Relaxed structures from a DFT study of CH2C(O)CHCCCH adsorbed on Rh(100)

They can include metastable forms and reference structures, such as a clean host or a free molecule. Learned potentials proposed many of the starting structures, and made any amorphous part.

A slab (C6H4ORh80), relaxed in rev-vdW-DF2 with the first 48 atoms held:
91
Lattice="10.7803 0 0 0 10.7803 0 0 0 22.5" pbc="T T F"
Rh 0 0 6
Rh 2.695 0 6
Rh 5.39 0 6
Rh 8.085 0 6
Rh 0 2.695 6
Rh 2.695 2.695 6
Rh 5.39 2.695 6
Rh 8.085 2.695 6
Rh 0 5.39 6
Rh 2.695 5.39 6
Rh 5.39 5.39 6
Rh 8.085 5.39 6
Rh 0 8.085 6
Rh 2.695 8.085 6
Rh 5.39 8.085 6
Rh 8.085 8.085 6
Rh 1.347 1.347 7.906
Rh 4.043 1.347 7.906
Rh 6.738 1.347 7.906
Rh 9.433 1.347 7.906
Rh 1.347 4.043 7.906
Rh 4.043 4.043 7.906
Rh 6.738 4.043 7.906
Rh 9.433 4.043 7.906
Rh 1.347 6.738 7.906
Rh 4.043 6.738 7.906
Rh 6.738 6.738 7.906
Rh 9.433 6.738 7.906
Rh 1.347 9.433 7.906
Rh 4.043 9.433 7.906
Rh 6.738 9.433 7.906
Rh 9.433 9.433 7.906
Rh 0 0 9.811
Rh 2.695 0 9.811
Rh 5.39 0 9.811
Rh 8.085 0 9.811
Rh 0 2.695 9.811
Rh 2.695 2.695 9.811
Rh 5.39 2.695 9.811
Rh 8.085 2.695 9.811
Rh 0 5.39 9.811
Rh 2.695 5.39 9.811
Rh 5.39 5.39 9.811
Rh 8.085 5.39 9.811
Rh 0 8.085 9.811
Rh 2.695 8.085 9.811
Rh 5.39 8.085 9.811
Rh 8.085 8.085 9.811
Rh 1.343 1.35 11.73
Rh 4.044 1.348 11.72
Rh 6.745 1.357 11.735
Rh 9.433 1.351 11.739
Rh 1.346 4.041 11.724
Rh 4.046 4.049 11.715
Rh 6.75 4.031 11.74
Rh 9.434 4.025 11.743
Rh 4.043 6.747 11.728
Rh 6.741 6.743 11.724
Rh 9.436 6.721 11.734
Rh 1.342 6.752 11.731
Rh 1.341 9.439 11.744
Rh 4.037 9.425 11.731
Rh 6.735 9.426 11.722
Rh 9.433 9.427 11.738
Rh 2.723 0.007 13.546
Rh 5.38 0.002 13.544
Rh 2.715 2.705 13.539
Rh 5.373 2.7 13.548
Rh 0.014 5.375 13.532
Rh 2.703 5.393 13.545
Rh 5.385 5.39 13.547
Rh 8.069 5.368 13.538
Rh 0.094 0.039 13.639
Rh 8.054 2.686 13.636
Rh 2.686 8.084 13.558
Rh 5.396 8.083 13.552
Rh 7.999 10.764 13.607
Rh 0.059 2.723 13.681
Rh 0.014 8.027 13.712
Rh 8.06 8.018 13.7
C 9.414 9.002 15.035
C 9.348 10.393 15.054
C 9.421 7.668 15.247
C 10.205 0.593 15.636
C 9.838 2.028 15.618
O 8.559 2.372 15.566
C 0.071 3.022 15.808
H 10.52 4.022 16.1
H 9.395 6.996 16.102
H 1.039 2.71 16.211
H 0.208 0.293 16.343

A slab (C6H4ORh80), relaxed in rev-vdW-DF2 with the first 48 atoms held:
91
Lattice="10.7803 0 0 0 10.7803 0 0 0 22.5" pbc="T T F"
Rh 0 0 6
Rh 2.695 0 6
Rh 5.39 0 6
Rh 8.085 0 6
Rh 0 2.695 6
Rh 2.695 2.695 6
Rh 5.39 2.695 6
Rh 8.085 2.695 6
Rh 0 5.39 6
Rh 2.695 5.39 6
Rh 5.39 5.39 6
Rh 8.085 5.39 6
Rh 0 8.085 6
Rh 2.695 8.085 6
Rh 5.39 8.085 6
Rh 8.085 8.085 6
Rh 1.347 1.347 7.906
Rh 4.043 1.347 7.906
Rh 6.738 1.347 7.906
Rh 9.433 1.347 7.906
Rh 1.347 4.043 7.906
Rh 4.043 4.043 7.906
Rh 6.738 4.043 7.906
Rh 9.433 4.043 7.906
Rh 1.347 6.738 7.906
Rh 4.043 6.738 7.906
Rh 6.738 6.738 7.906
Rh 9.433 6.738 7.906
Rh 1.347 9.433 7.906
Rh 4.043 9.433 7.906
Rh 6.738 9.433 7.906
Rh 9.433 9.433 7.906
Rh 0 0 9.811
Rh 2.695 0 9.811
Rh 5.39 0 9.811
Rh 8.085 0 9.811
Rh 0 2.695 9.811
Rh 2.695 2.695 9.811
Rh 5.39 2.695 9.811
Rh 8.085 2.695 9.811
Rh 0 5.39 9.811
Rh 2.695 5.39 9.811
Rh 5.39 5.39 9.811
Rh 8.085 5.39 9.811
Rh 0 8.085 9.811
Rh 2.695 8.085 9.811
Rh 5.39 8.085 9.811
Rh 8.085 8.085 9.811
Rh 9.442 1.344 11.715
Rh 1.357 1.352 11.732
Rh 6.725 1.353 11.709
Rh 1.351 4.048 11.722
Rh 4.049 4.035 11.732
Rh 6.733 4.04 11.724
Rh 9.43 4.047 11.711
Rh 4.048 6.743 11.737
Rh 6.741 6.733 11.713
Rh 9.449 6.749 11.733
Rh 1.356 6.752 11.743
Rh 1.351 9.441 11.747
Rh 4.041 9.433 11.746
Rh 6.752 9.43 11.72
Rh 9.448 9.43 11.716
Rh 4.024 1.32 11.77
Rh 8.11 0.019 13.52
Rh 8.087 2.704 13.543
Rh 10.768 2.72 13.535
Rh 2.696 5.365 13.546
Rh 5.401 5.385 13.548
Rh 8.091 5.383 13.543
Rh 10.777 5.383 13.548
Rh 8.117 8.073 13.529
Rh 10.679 0.052 13.578
Rh 2.687 2.708 13.553
Rh 5.396 2.691 13.553
Rh 2.692 7.989 13.649
Rh 5.477 0.038 13.684
Rh 5.481 8.029 13.681
Rh 10.752 8.067 13.685
Rh 2.721 0.058 13.79
C 3.399 9.418 15.065
C 4.78 9.402 15.062
C 6.133 9.434 15.141
O 1.025 10.463 15.242
C 1.052 9.151 15.556
C 2.392 8.61 15.684
C 10.631 8.423 15.803
H 9.74 9.008 16.044
H 6.838 9.454 15.971
H 10.727 7.465 16.321
H 2.612 7.813 16.4

A slab (C6H4ORh80), relaxed in rev-vdW-DF2 with the first 48 atoms held:
91
Lattice="10.7803 0 0 0 10.7803 0 0 0 22.5" pbc="T T F"
Rh 0 0 6
Rh 2.695 0 6
Rh 5.39 0 6
Rh 8.085 0 6
Rh 0 2.695 6
Rh 2.695 2.695 6
Rh 5.39 2.695 6
Rh 8.085 2.695 6
Rh 0 5.39 6
Rh 2.695 5.39 6
Rh 5.39 5.39 6
Rh 8.085 5.39 6
Rh 0 8.085 6
Rh 2.695 8.085 6
Rh 5.39 8.085 6
Rh 8.085 8.085 6
Rh 1.347 1.347 7.906
Rh 4.043 1.347 7.906
Rh 6.738 1.347 7.906
Rh 9.433 1.347 7.906
Rh 1.347 4.043 7.906
Rh 4.043 4.043 7.906
Rh 6.738 4.043 7.906
Rh 9.433 4.043 7.906
Rh 1.347 6.738 7.906
Rh 4.043 6.738 7.906
Rh 6.738 6.738 7.906
Rh 9.433 6.738 7.906
Rh 1.347 9.433 7.906
Rh 4.043 9.433 7.906
Rh 6.738 9.433 7.906
Rh 9.433 9.433 7.906
Rh 0 0 9.811
Rh 2.695 0 9.811
Rh 5.39 0 9.811
Rh 8.085 0 9.811
Rh 0 2.695 9.811
Rh 2.695 2.695 9.811
Rh 5.39 2.695 9.811
Rh 8.085 2.695 9.811
Rh 0 5.39 9.811
Rh 2.695 5.39 9.811
Rh 5.39 5.39 9.811
Rh 8.085 5.39 9.811
Rh 0 8.085 9.811
Rh 2.695 8.085 9.811
Rh 5.39 8.085 9.811
Rh 8.085 8.085 9.811
Rh 4.046 1.34 11.72
Rh 6.756 1.349 11.742
Rh 1.336 1.352 11.74
Rh 9.432 1.373 11.744
Rh 1.34 4.026 11.741
Rh 4.038 4.044 11.709
Rh 6.74 4.038 11.717
Rh 9.433 4.051 11.742
Rh 1.345 6.721 11.73
Rh 4.038 6.748 11.722
Rh 6.734 6.743 11.717
Rh 9.434 6.731 11.734
Rh 1.352 9.432 11.729
Rh 4.048 9.431 11.735
Rh 6.745 9.443 11.739
Rh 9.433 9.439 11.729
Rh 2.729 2.691 13.543
Rh 5.36 2.702 13.538
Rh 2.715 5.391 13.545
Rh 5.378 5.395 13.54
Rh 8.045 5.413 13.537
Rh 2.716 10.779 13.547
Rh 5.399 0.002 13.553
Rh 7.986 2.742 13.594
Rh 0.024 5.41 13.602
Rh 0.007 8.049 13.623
Rh 2.69 8.078 13.552
Rh 5.399 8.079 13.55
Rh 8.08 8.074 13.632
Rh 0.06 10.764 13.631
Rh 8.066 0.06 13.727
Rh 0.066 2.723 13.713
C 9.481 9.88 15.047
C 9.435 8.494 15.123
C 9.447 0.445 15.205
O 8.444 3.166 15.519
C 10.239 1.551 15.637
C 9.74 2.924 15.587
C 10.707 4.005 15.565
H 10.259 5.006 15.735
H 0.886 3.857 16.067
H 9.412 7.942 16.071
H 0.338 1.344 16.256

A slab (C6H4ORh80), relaxed in rev-vdW-DF2 with the first 48 atoms held:
91
Lattice="10.7803 0 0 0 10.7803 0 0 0 22.5" pbc="T T F"
Rh 0 0 6
Rh 2.695 0 6
Rh 5.39 0 6
Rh 8.085 0 6
Rh 0 2.695 6
Rh 2.695 2.695 6
Rh 5.39 2.695 6
Rh 8.085 2.695 6
Rh 0 5.39 6
Rh 2.695 5.39 6
Rh 5.39 5.39 6
Rh 8.085 5.39 6
Rh 0 8.085 6
Rh 2.695 8.085 6
Rh 5.39 8.085 6
Rh 8.085 8.085 6
Rh 1.347 1.347 7.906
Rh 4.043 1.347 7.906
Rh 6.738 1.347 7.906
Rh 9.433 1.347 7.906
Rh 1.347 4.043 7.906
Rh 4.043 4.043 7.906
Rh 6.738 4.043 7.906
Rh 9.433 4.043 7.906
Rh 1.347 6.738 7.906
Rh 4.043 6.738 7.906
Rh 6.738 6.738 7.906
Rh 9.433 6.738 7.906
Rh 1.347 9.433 7.906
Rh 4.043 9.433 7.906
Rh 6.738 9.433 7.906
Rh 9.433 9.433 7.906
Rh 0 0 9.811
Rh 2.695 0 9.811
Rh 5.39 0 9.811
Rh 8.085 0 9.811
Rh 0 2.695 9.811
Rh 2.695 2.695 9.811
Rh 5.39 2.695 9.811
Rh 8.085 2.695 9.811
Rh 0 5.39 9.811
Rh 2.695 5.39 9.811
Rh 5.39 5.39 9.811
Rh 8.085 5.39 9.811
Rh 0 8.085 9.811
Rh 2.695 8.085 9.811
Rh 5.39 8.085 9.811
Rh 8.085 8.085 9.811
Rh 1.352 1.346 11.71
Rh 6.737 1.339 11.741
Rh 4.05 1.365 11.74
Rh 9.431 1.353 11.717
Rh 1.344 4.05 11.72
Rh 4.053 4.038 11.74
Rh 6.739 4.018 11.743
Rh 9.414 4.042 11.742
Rh 1.342 6.739 11.735
Rh 4.039 6.738 11.729
Rh 6.737 6.731 11.729
Rh 9.425 6.727 11.739
Rh 1.352 9.422 11.722
Rh 4.045 9.449 11.729
Rh 6.737 9.439 11.733
Rh 9.436 9.428 11.717
Rh 0.03 2.688 13.539
Rh 2.661 2.7 13.543
Rh 2.675 5.392 13.547
Rh 0.012 10.775 13.539
Rh 2.675 10.779 13.545
Rh 8.125 10.758 13.537
Rh 8.184 2.648 13.594
Rh 5.331 5.405 13.63
Rh 10.772 5.388 13.553
Rh 2.7 8.092 13.552
Rh 5.383 8.121 13.623
Rh 8.09 8.097 13.632
Rh 10.771 8.092 13.55
Rh 5.365 10.759 13.601
Rh 5.325 2.666 13.715
Rh 8.103 5.33 13.728
C 6.689 6.29 15.048
C 6.735 7.676 15.124
C 6.722 4.945 15.206
O 7.727 2.225 15.519
C 5.465 1.386 15.567
C 6.432 2.466 15.588
C 5.931 3.839 15.639
H 5.912 0.385 15.742
H 4.505 1.535 16.068
H 6.758 8.228 16.072
H 5.051 4.045 16.258

A slab (C6H4ORh80), relaxed in rev-vdW-DF2 with the first 48 atoms held:
91
Lattice="10.7803 0 0 0 10.7803 0 0 0 22.5" pbc="T T F"
Rh 0 0 6
Rh 2.695 0 6
Rh 5.39 0 6
Rh 8.085 0 6
Rh 0 2.695 6
Rh 2.695 2.695 6
Rh 5.39 2.695 6
Rh 8.085 2.695 6
Rh 0 5.39 6
Rh 2.695 5.39 6
Rh 5.39 5.39 6
Rh 8.085 5.39 6
Rh 0 8.085 6
Rh 2.695 8.085 6
Rh 5.39 8.085 6
Rh 8.085 8.085 6
Rh 1.347 1.347 7.906
Rh 4.043 1.347 7.906
Rh 6.738 1.347 7.906
Rh 9.433 1.347 7.906
Rh 1.347 4.043 7.906
Rh 4.043 4.043 7.906
Rh 6.738 4.043 7.906
Rh 9.433 4.043 7.906
Rh 1.347 6.738 7.906
Rh 4.043 6.738 7.906
Rh 6.738 6.738 7.906
Rh 9.433 6.738 7.906
Rh 1.347 9.433 7.906
Rh 4.043 9.433 7.906
Rh 6.738 9.433 7.906
Rh 9.433 9.433 7.906
Rh 0 0 9.811
Rh 2.695 0 9.811
Rh 5.39 0 9.811
Rh 8.085 0 9.811
Rh 0 2.695 9.811
Rh 2.695 2.695 9.811
Rh 5.39 2.695 9.811
Rh 8.085 2.695 9.811
Rh 0 5.39 9.811
Rh 2.695 5.39 9.811
Rh 5.39 5.39 9.811
Rh 8.085 5.39 9.811
Rh 0 8.085 9.811
Rh 2.695 8.085 9.811
Rh 5.39 8.085 9.811
Rh 8.085 8.085 9.811
Rh 1.346 1.347 11.728
Rh 1.351 4.039 11.713
Rh 4.046 4.034 11.715
Rh 6.746 4.041 11.706
Rh 9.439 4.007 11.722
Rh 1.347 6.747 11.714
Rh 4.029 6.745 11.709
Rh 6.728 6.762 11.727
Rh 9.444 6.757 11.699
Rh 1.331 9.434 11.721
Rh 4.048 9.446 11.738
Rh 6.746 1.344 11.76
Rh 9.42 1.343 11.761
Rh 4.057 1.361 11.757
Rh 6.732 9.435 11.759
Rh 9.394 9.433 11.774
Rh 2.678 2.705 13.547
Rh 0.063 5.388 13.532
Rh 2.693 5.396 13.538
Rh 8.28 5.413 13.522
Rh 2.678 8.088 13.543
Rh 0.014 2.693 13.553
Rh 5.306 5.428 13.573
Rh 5.334 8.096 13.559
Rh 10.772 8.081 13.558
Rh 8.081 10.679 13.641
Rh 0.005 10.771 13.55
Rh 2.675 10.777 13.55
Rh 5.333 2.734 13.655
Rh 5.344 10.777 13.664
Rh 8.119 2.842 13.758
Rh 7.971 7.98 13.761
C 6.749 5.283 14.941
C 6.76 3.844 15.007
O 7.709 1.305 15.187
C 7.565 6.43 15.17
C 6.42 1.469 15.542
C 5.975 2.848 15.691
C 5.614 0.302 15.774
H 8.087 6.599 16.124
H 6.152 10.193 16.118
H 4.646 0.473 16.254
H 5.18 3.098 16.4
